Computed values

Formula, Symmetry, Case, Method, Remark, Result
"GeH2(SiH3)-H + H2O2 + HCl in water, oxidation at the Ge-H bond (cluster model of SiGe)", -, "microsolvated by 3 additional waters, 1 M etchant with its components preassociated, oxidation in a single step", PBE0-D3(BJ)/SMD//B3LYP-D4, this method missed its lab check, "G_rel of the reactant complex (RC) at 25 °C, with the infinitely separated reactants set to zero 24.9 kJ mol⁻¹; ΔG‡ relative to separated reactants (Ge-O and H-O forming, Ge-H and O-O breaking, 25 °C) 106.3 kJ mol⁻¹; Gibbs energy ΔG of the post-reactive complex relative to the reactants at infinite separation (25 °C) -350.0 kJ mol⁻¹"
adsorbed Br atom on the Si-terminated (10-12) surface of NbSi2 carrying 15.6 preadsorbed Si per nm², -, A = 1.53 nm², RPBE//rev-vdW-DF2, the same calculation in rev-vdW-DF2 missed its lab check on clean surfaces; the surface itself rearranges; the layer rearranges into a lower form than its reference; an adsorbed state may be short-lived; the layer has a lower arrangement that the search missed; the layer is metastable, adsorption energy (negative values indicate binding) -2.75 eV; ΔE_ads relative to the clean surface (positive = weaker adsorption) -0.01 eV
C, Fd-3m, "Ag on C's site, net spin 2 μB at charge -1 and 1 μB at charge -2", DD-r2SCAN, "the spin is unsure; such barriers missed their lab check, and real ones can be far lower", "ΔEb for e⁻ capture (Marcus), initial charge state -1 1.61 eV"
"initially bare HfN(100), after adsorbing 9.8 F per nm²", -, "reaction F(g) → F(surface), 0.81 nm² cell", RPBE//r2SCAN+rVV10, "not checked against measurements; a rebuilt layer, which a real surface needn't reach; r2SCAN+rVV10's magnetism here may be an artefact", mean reaction energy between zero coverage and this coverage -5.67 eV
reorganized amorphous SiO2 surface with fluorine after HF adsorption to a coverage of 4.1 nm⁻², -, cell area 1.45 nm², rev-vdW-DF2//r2SCAN+rVV10, "a rebuilt layer, which a real surface needn't reach; one patch of a glass that a learned potential made", "change in the vacuum level from the unmodified surface, with potentials aligned deep in the slab -0.03 eV"
Al(CH3)2 adsorbed on Al-terminated γ-TiAl(110) precovered with 4.4 N(CH3)2 per nm², -, A = 1.37 nm², rev-vdW-DF2, "this method missed its lab check on clean surfaces; the layer rearranges into a higher form than its reference, and a lower one may exist; an adsorbed state may be short-lived", ΔE_ads relative to the clean surface (positive = weaker adsorption) 0.32 eV
near-interface N vacancy in Si2N2O/Si(001), -, "Si side of interface 1, d = 0.2 Å", r2SCAN, one site in one model; the defect moves or rebonds away from this site; the same calculation in HSE06 missed its lab check, +1/0 CTL with respect to the VBM of Si 0.34 eV
dissociation of Ru(CH3CH(CH2)CH3)F4* into RuF4* and CH3CH(CH2)CH3* on Al/Ru-terminated RuAl(110), -, -, rev-vdW-DF2, this method missed its lab check, forward activation barrier from the adsorbed reactant 1.55 eV
Ga7AlAs8, F-43m, "La on Al's site, an ordered alloy", DD-RSH-CAM, a further charge may be stable, only thermodynamically stable charge state 0.00 e
reaction Ti(C6H6)2(g) + 3 AlH3(N(CH3)3)(g) → Al3Ti(s) + C6H6(g) + 3 N(CH3)3(g) + CH3CH2CH3(g) + 5/4 C2H4(g) + 1/2 CH4(g), -, -, ωB97M-V with measured sublimation enthalpies and rev-vdW-DF2's formation energy of the solid, this method missed its lab check, ΔH_298K for the reaction -3.70 eV
zinc blende GaSb, F-43m, "Sb vacancy, spin-polarized, total moment 0 μB at charge state +1 and 1 μB at charge state 0", HISS, one charge is never the lowest (negative U); such values missed their lab check, "lattice relaxation energy in charge state +1, starting from the relaxed structure of charge state 0 0.42 eV; lattice relaxation energy in charge state 0, starting from the relaxed structure of charge state +1 0.28 eV"
the gas-phase protolysis MgCp2 + HCl → MgCpCl + CpH, -, -, ωB97X-D3(BJ), -, reaction entropy change ΔS at 298 K and a pressure of 1 bar 33.6 J/(mol K); zero-point energy correction to the reaction enthalpy 9.8 kJ mol⁻¹
cubic BN, -, "Zn at the B position, charge +1, spin 1, about C3v symmetry, nucleus: N with 4 B at 1.56 to 1.57 Å, 2.39 Å from the atom with the most spin, mean of 6 alike", HSE06, -, ¹⁴N isotropic hyperfine coupling constant 2.02 MHz; dipolar hyperfine coupling T of ¹⁴N (A∥ = A_iso + 2T) 1.67 MHz; quadrupolar coupling constant CQ for nitrogen-14 0.36 MHz; asymmetry parameter of the electric-field-gradient (EFG) tensor 0.05; local spin population from Voronoi analysis 0.053 electrons; s contribution to the site's PAW-sphere spin magnetisation 0.002 electrons
gaseous IrCp(chd), -, "name: (1,3-cyclohexadiene)(cyclopentadienyl)iridium", G0W0@ωB97X-D3(BJ)//ωB97X-D3(BJ), not checked against measurements, "ionisation energy of occupied level 7, counted from the highest, degenerate levels grouped 11.7 eV; ionisation energy of occupied level 8, counted from the highest, degenerate levels grouped 12.4 eV; ionisation energy of occupied level 9, counted from the highest, degenerate levels grouped 13.3 eV; ionisation energy of occupied level 10, counted from the highest, degenerate levels grouped 13.6 eV; ionisation energy of occupied level 11, counted from the highest, degenerate levels grouped 14.1 eV; ionisation energy of occupied level 12, counted from the highest, degenerate levels grouped 14.5 eV"
TaC, Fm-3m, "vacancy-assisted In migration, substitutional on the C site, paired with a C vacancy, chemical potentials limited by the elemental phases or spontaneous vacancy formation, competing compounds neglected", optB86b-vdW on r2SCAN geometries, the same calculation in r2SCAN missed its lab check; diffusion in real samples may be far faster, "activation energy of diffusion with equilibrium vacancies, Ta-rich 2.92 eV; activation energy of diffusion with equilibrium vacancies, C-rich 3.52 eV"
Ni2Si, Pnma, "unsupported (001) film with a thickness of 1.75 nm, made, 30 atomic layers thick, terminated on each side by Ni 0.64 Å above the next Si plane before relaxation, current in the [010] direction at 300 K", RPBE on rescaled r2SCAN geometries, not checked against measurements, width-normalized ballistic conductance 12.3 G₀/nm; Sharvin conductance per unit area 0.534 ×10¹⁵ S/m²; ratio of ballistic conductance per cross-sectional area to that of the bulk 0.828; fraction of bulk conductivity at the same constant scattering time 0.666
HfZrO4, Pc, "Al-W pair (Al_Hf–W_Hf), polar orthorhombic phase, Hf and Zr in alternate (001) planes, charge -2, spin 3/2, about C1 symmetry, nucleus: O with 2 Zr at 2.01 to 2.14 Å and 1 W at 2.07 Å, 2.07 Å from the atom with the most spin", PBEsol on HSE06 geometries, "the sign means little, as η is near 1", ¹⁷O nuclear quadrupole coupling e²Qq/h -2.13 MHz
single Si vacancy in the near-interface region of Al2O3 on (001)-oriented Si, -, "0.4 Å into the Si from interface 2, the lower (001) face of Si against Al2O3, at a site bonded to 2 O + 2 Si, Fermi level at the VBM of Si, against Si", r2SCAN, one site in one model; includes a wider rearrangement of the stack; not converged with the cell's size; not checked against measurements, ΔHf (q = 0) 3.07 eV; ΔHf (q = -1) 3.28 eV
a single Ta adatom on Cu(111) under 3% of biaxial compression, -, -, r2SCAN+rVV10, not checked against measurements, adatom migration barrier for hopping in the most favorable direction 0.035 eV
regular Si atom (as a self-trapping site) near the interface of amorphous SiO2 on amorphous InGaZnO4, -, "0.1 Å into the amorphous InGaZnO4 from interface 2, at a site bonded to 4 O, Fermi level at the VBM of amorphous InGaZnO4", HSE06, one site in one model; not checked against measurements, "formation energy referenced to the neutral as-built site, charge state 0 0.00 eV"
sinoite (Si2N2O), -, "Co at the Si position, charge 0, spin 5/2, about C1 symmetry, nucleus: O with 1 Si at 1.60 Å and 1 Co at 1.78 Å, 1.78 Å from the atom with the most spin", r2SCAN on HSE06 geometries, in a test radical the isotropic part was over 25% off the all-electron value, isotropic part of the ¹⁷O hyperfine tensor -22.2 MHz; anisotropic part b of the ¹⁷O hyperfine interaction (A∥ = a_iso + 2b) -2.41 MHz
"PH3* on Al/Cu-terminated η2-CuAl(001), Miller indices in the b < c < a setting", -, -, detailed balance with unit sticking on optB88-vdW//rev-vdW-DF2, the same calculation in rev-vdW-DF2 missed its lab check on binding energies, base-10 logarithm of the desorption rate constant in s⁻¹ at 200 °C 8.4; base-10 logarithm of the desorption rate constant in s⁻¹ at 300 °C 9.5; base-10 logarithm of the desorption rate constant in s⁻¹ at 400 °C 10.2
monoclinic HfO2, P21/c, "Ta on Hf's site next to Y on Hf's site, charge -1, spin 1/2, about C1 symmetry, nucleus: O with 3 Hf at 2.11 to 2.28 Å and 1 Ta at 2.21 Å, 2.21 Å from the atom with the most spin", DD-PBE0 on HSE06 geometries, "the sign means little, as η is near 1", ¹⁷O nuclear quadrupole coupling e²Qq/h -1.14 MHz
amorphous Ga-Zn oxide (Ga:Zn = 1:1), -, "Ga atom (neighbours O at 1.82, 1.83, 1.85 and 1.88 Å; nearest metal Zn at 2.83 Å), defect-free, quenched sample 7", HSE06 ΔSCF on r2SCAN geometries, not checked against measurements; a learned potential made the glass, XPS chemical shift ΔEb of the Ga 2p level relative to its mean in the defect-free film 0.03 eV